Ga3AlP4 (P-43m), Si on P's site, an ordered alloy by DFT (r2SCAN) => number of unpaired electrons (q = 0) 1, number of unpaired electrons (q = -1) 0.0, Si site-projected magnetic moment inside the PAW augmentation sphere, defect charge 0 0.14 Bohr magnetons
transition state of the gas-phase oxidative addition RhCp(CO) + HF → RhHCpF(CO), singlet path by ωB97X-D3(BJ) => absolute value of the imaginary frequency 1122 1/cm, Hirshfeld group charge Q of the atoms originating from the first reactant 0.24 e
polar orthorhombic (Pca21) HfO2 with Tb on 12.5% of the cation sites and compensating vacancies on 3.12% of the O sites, stress-free, one quasi-random Hf28Tb4O62 cell, uniform polarization reversal through the tetragonal structure by DFT (PBEsol) (remark: the same calculation in r2SCAN+rVV10 missed its lab check; real films switch at far lower fields) => intrinsic E$_c$ from the steepest slope of the path (forward) 9.0 MV/cm, backward-switching intrinsic E$_c$, from the steepest gradient of the energy–polarization path 2.3 MV/cm
alpha-alumina, pair made of silicon on the aluminum site and hafnium on the aluminum site, charge -1, spin 1/2, about C3 symmetry, nucleus: O with 4 Al at 1.83 to 1.99 Å, 4.14 Å from the atom with the most spin, mean of 3 alike by hybrid DFT (HSE06) (remark: this charge is never the stable one) => p contribution to the site's PAW-sphere spin magnetisation 0.002 electrons
gas-phase dissociation ZrCl3(dmae) → ZrCl3 + dmae, dmae: 2-dimethylaminoethoxo by ωB97M-V//ωB97X-D3(BJ) (remark: not checked against measurements) => dissociation energy at 0 K 5.60 eV
amorphous In-Ga-Zn oxide (In:Ga:Zn = 3:1:2), O atom (bonded to 4 In and 1 Zn; to 3 In and 1 Zn without the defect; 3.17 Å from the defect) at an O vacancy (charge +2; the missing O was bonded to 4 In; nearest metals In at 2.3 Å, In at 2.4 Å, In at 2.5 Å, In at 2.6 Å and Ga at 3.5 Å) by LAK on r²SCAN geometries (remark: such values missed their lab check; a learned potential made the glass) => oxygen-17 quadrupolar coupling C_Q -1.79 MHz
In-Zn-O in the amorphous phase (In:Zn at. ratio 5:1), O atom (neighbours In at 2.11 Å (which has 5 O), In at 2.23 Å (5 O), In at 2.30 Å (6 O), In at 2.31 Å (6 O); 2.41 Å from the defect) at interstitial H (charge -1; as H on metal; nearest metals In at 1.9 Å, In at 2.0 Å, In at 2.8 Å, Zn at 3.0 Å and In at 3.2 Å) by HSE06 ΔSCF on r²SCAN geometries (remark: not checked against measurements; a learned potential made the glass; usually not the lowest form at this charge; includes a lasting rearrangement of the glass; without the cell's charged background, about 0.2 eV higher per unit of positive charge) => O 1s core-level shift (CLS) from the mean O binding energy in the pristine film -0.27 eV
loss of the acac ligand from gas-phase Pd(NH$_2$)(acac) to give Pd(NH$_2$), acac: acetylacetonato by B2GP-PLYP-D3(BJ)//ωB97X-D3(BJ) (remark: not checked against measurements) => dissociation energy at 0 K 3.10 eV
the reaction MoO(acac)2(OH)* + H* → MoO(acac)2* + H2O* on Mo(111), acac: acetylacetonate by harmonic transition-state theory on rev-vdW-DF2 (remark: this method missed its lab check on barriers; close to its periodic image, so may depend on the cell's size; the barrier may be far too high, as the path may not begin at the reactant's lowest pose; only an estimate, as no saddle converged) => log10 of the site-normalized forward rate constant in s⁻¹ at unit coverages, 200 °C -17.4, log10 of the site-normalized forward rate constant in s⁻¹ at unit coverages, 300 °C -12.1, log10 of the site-normalized forward rate constant in s⁻¹ at unit coverages, 400 °C -8.3
Si dangling bond (backed by three C) with As in place of the Si near the interface of nitrided SiO2 on the polar faces of 4H-SiC, 0.7 Å into the 4H-SiC from interface 1, the Si face, (0001), of 4H-SiC against nitrided SiO2 by hybrid DFT (HSE06) (remark: one site in one model; this method missed its lab check) => position of the +1/0 charge transition level relative to the valence-band maximum of 4H-SiC 0.19 eV
bare α-quartz SiO$_2$(0001) closed by siloxane bridges, etch step (*O)SiF3 + HCl(g) → *OH + SiClF3(g) (HCl breaking the last Si-O back bond; once the site has reacted with 3 HF), 1.44 nm² cell by r²SCAN+rVV10 (remark: this method missed its lab check on barriers) => E$_a$ (from the adsorbed state) 1.31 eV, E$_{TS}$ (relative to separated reactants) 1.08 eV, backward barrier from the surface-bound products 1.08 eV, effective barrier (largest energy rise from an earlier to a later state along the pathway, including desorption) 1.31 eV
beta-gallium oxide (C2/m), pair made of iron on the gallium site and carbon on the oxygen site, charge +1, spin 2, on the Ga site with 6 O at a mean 2.00 Å and the O site with 3 Ga at a mean 1.87 Å, about Cs symmetry, nucleus: C with 1 O at 1.44 Å, 2 Ga at 1.99 Å and 1 Fe at 2.09 Å, part of the defect, 2.09 Å from the atom with the most spin by DD-PBE0 on HSE06 geometries (remark: may be spin-contaminated) => isotropic HFCC for ¹³C -10.9 MHz, ¹³C anisotropic hyperfine parameter b (A∥ = a + 2b) -9.94 MHz, net unpaired spin inside the atomic Voronoi polyhedron -0.418 electrons
bulk CuCl (F-43m), etch reaction CuCl(s) + THF(g) → CuCl(THF)(g) by RPBE//r²SCAN+rVV10 (remark: only r2SCAN+rVV10 has a lab check's verdict) => overall ΔE per removed atom 0.21 eV
4H-SiC(11$\bar{2}$0), clean before adsorbing 3.7 Br nm⁻², reaction HBr(g) → Br(surface) + 1/2 H2(g), 1.07 nm² cell by rev-vdW-DF2//r²SCAN+rVV10 (remark: r2SCAN+rVV10 missed its lab check on metals) => mean reaction energy between zero coverage and this coverage -1.29 eV
interstitial O near the interface of HfO2/SiO2 on Si0.75Ge0.25(001) strained to Si, 0.9 Å into the amorphous SiO2 from interface 1, the upper (001) face of Si0.75Ge0.25 against SiO2, bonded to 2 Si at charge 0, bonded to 2 Si at charge -2 by hybrid DFT (HSE06) (remark: one site in one model; one charge is only metastable; its rebonding leaves an atom further out short of a bond; the defect moves or rebonds away from this site; not converged with the cell's size; its depth differs with its charge; this method missed its lab check; includes rebonding) => ΔQ (0/-2) 24.8 amu^½ Å
bare CaO(100), reaction CaCl2(TMEDA)* + 2 H* (on O) → Ca vacancy holding 2 H + CaCl2(TMEDA)(g) (TMEDA = tetramethylethylenediamine) at a top Ca atom (originally bonded to 5 O), 1.37 nm² cell by r²SCAN+rVV10 (remark: not checked against measurements; a state may be metastable) => energy to desorb the etch product 3.30 eV
wurtzite AlN (P63mc), Mg on Al's site next to Zn on Al's site, charge 0, spin 1, about Cs symmetry, nucleus: Zn with 4 N at 1.93 to 2.13 Å, part of the defect, 2.06 Å from the atom with the most spin by hybrid DFT (HSE06) (remark: the isotropic part lacks core polarization) => isotropic hyperfine coupling constant of ⁶⁷Zn -61.8 MHz, b(⁶⁷Zn) (hyperfine convention A∥ = a + 2b) 3.83 MHz
wurtzite Al$_{0.75}$Sc$_{0.25}$N doped with Si (6.25% of cation sites), charge-compensated by cation vacancies (2.08% of cation sites), (0001) film at -1% biaxial strain, one quasi-random Al32Sc12Si3N48 cell, uniform polarization reversal through the layered hexagonal structure by DFT (r2SCAN) (remark: not checked against measurements) => ferroelectric switching energy barrier 357.2 meV per formula unit, E$_{reversed}$ − E$_{initial}$ (dopants fixed in place) -1.1 meV per formula unit, switched charge density along c divided by two (P$_s$) 122.2 μC/cm2
wurtzite gallium nitride, pair made of manganese on the gallium site and aluminum on the gallium site, charge 0, spin 2, about Cs symmetry, nucleus: Ga with 4 N at 1.94 to 1.95 Å, 3.2 Å from the atom with the most spin, mean of 2 alike by hybrid DFT (HSE06) (remark: the isotropic part lacks core polarization) => ⁶⁹Ga A-tensor eigenvalue of least magnitude 14.9 MHz, middle principal value of A(⁶⁹Ga) by magnitude 15.4 MHz, principal value of A(⁶⁹Ga) with the greatest magnitude 18.8 MHz
acidic B–O hydrolysis by H$_3$O⁺(aq) in borosilicate glass modeled as the B(OH)$_2$–OSi(OH)$_3$ cluster, 6 further explicit waters, etchant at 1 mol/L, associative path by ωB97M-V/SMD//B3LYP-D4 (remark: this method missed its lab check; the change with temperature is unreliable; probably too high, as the hydronium must stay beside the bond) => largest free energy barrier at 80 °C measured from the reactants or any preceding minimum 64.9 kJ mol⁻¹, base-10 logarithm of the per-bond Eyring rate in s⁻¹ at 80 °C and an etchant concentration of 1 mol L⁻¹ 3.3, largest free energy barrier at 160 °C measured from the reactants or any preceding minimum 82.1 kJ mol⁻¹, base-10 logarithm of the per-bond Eyring rate in s⁻¹ at 160 °C and an etchant concentration of 1 mol L⁻¹ 3.1
aqueous reaction of H$_2$SO$_5$ with Ge(GeH$_3$)$_3$-GeH$_3$ (a model cluster for germanium) that oxidizes the Ge–Ge bond, 3 further explicit waters, etchant at 1 mol/L, its parts already together, one-step oxidation by r²SCAN-D4/SMD//B3LYP-D4 (remark: this method missed its lab check; another saddle is lower in this method; ωB97M-V's barriers for Ge and SiGe are far above those from measured etch rates) => largest free energy barrier at 25 °C measured from the reactants or any preceding minimum 95.8 kJ mol⁻¹, per-bond log10 TST rate (rate in s⁻¹) for 1 M preassociated etchant at T = 25 °C -4.0
gaseous IrCl(CO), name: carbonylchloroiridium by G0W0@ωB97X-D3(BJ)//ωB97X-D3(BJ) (remark: not checked against measurements) => binding energy of occupied level 13, counted from the highest, with levels of like energy grouped 19.8 eV, binding energy of occupied level 14, counted from the highest, with levels of like energy grouped 23.8 eV, binding energy of occupied level 15, counted from the highest, with levels of like energy grouped 35.4 eV
NiSi$_2$ (nickel disilicide) (Fm$\bar{3}$m), $\mathrm{N_{i}}$ diffusion by RPBE + harmonic transition-state theory on rescaled r²SCAN geometries and vibrations (remark: not checked against measurements) => base-10 logarithm of the diffusivity D (m²/s) at 100 °C -9.6, base-10 logarithm of the diffusivity D (m²/s) at 400 °C -8.3, base-10 logarithm of the diffusivity D (m²/s) at 800 °C -7.9, apparent activation energy of the diffusion coefficient at 400 °C 0.18 eV, base-10 logarithm of the Arrhenius prefactor for diffusion in m²/s at 400 °C -7.0
ZrC (zirconium carbide) (Fm$\bar{3}$m), gold on the carbon site, rich limits set by the pure elements or spontaneous vacancies, ignoring other compounds by DFT (r2SCAN) (remark: not checked against measurements) => Au impurity formation energy in the Zr-rich limit, referenced to bulk Au 2.55 eV, Au impurity formation energy in the C-rich limit, referenced to bulk Au 3.69 eV